Simulation summary

crystal  symmetry  case  functional  result
Br1 N1 Sr2  R-3m  using the Sr2NCl cell parameters  GGA-PBE  calculated electronic band gap 1.8 eV
S3 Se1 Ti1 W1  P3m1  -  TPSS  Fermi-level density of states 0.324 states/eV per atom